We ran PBEsol+D3 on SrCa4MgSe6 in C2/m and found that its mh* (harmonic average over directions) is 0.378 m_e. When PbTaNO2 in Imma (on the lattice of BaTaNO2) is calculated with PBEsol (remark: doubtful), the me* is 0.40 m_e. We ran PET-OMat-S (machine-learned potential) on SnCd3Se4 in P2/c and found that its compression modulus is 55 GPa. When Nb2Mn4GeSi in P4/mmm is calculated with PET-OMat-S (machine-learned potential), the enthalpy of formation is -0.2 eV per atom. We ran SCAN+rVV10 on Rb4AuI2Cl in P-1 (remark: doubtful: it includes the strain energy of another functional's geometry) and found that its enthalpy of formation is -1.5 eV per atom. When Ta4N5 in I4/m is calculated with vdW-DF-cx (remark: doubtful: it includes the strain energy of another functional's geometry), the enthalpy of formation is -1.5 eV per atom. When Ga3AlAs4 in P3m1 is calculated with r2SCAN, the unit-cell edge length a is 3.998 angstrom, the lattice parameter c is 13.18 angstrom, the density is 4.877 g/cm^3 and the ⟨dNN⟩ is 2.453 angstrom. When Pb5SnSe6 in P-3m1 (uniaxial [0001] strain of +1%) is calculated with HSE06, the calculated min. direct gap is 0.599 eV, the strain-induced change in total energy is -0.109 meV/atom and the stress along the uniaxial loading direction (positive for tension) is 0.534 GPa. When Cu5Ir in P4/mmm is calculated with LDA, the N(E) within ~0.2 eV of EF is 0.642 states/eV per atom. We ran SevenNet-0 (machine-learned potential) on MnAu4Mg3 in I4/mmm (+0.75% biaxial strain in the (001) plane) and found that its mean atomic volume is 18 Å³ per atom. When Cr2Fe5Pd3 in P2/m is calculated with PBEsol (remark: doubtful), the N(E) within ~0.2 eV of EF is 0.992 states/eV per atom, the spin polarization near the Fermi level is -20.26 % and the largest on-site spin moment is 2.857 Bohr magnetons. We ran HSE06 on Ta6Pt7 in R-3m and found that its enthalpy of formation is -0.6 eV per atom.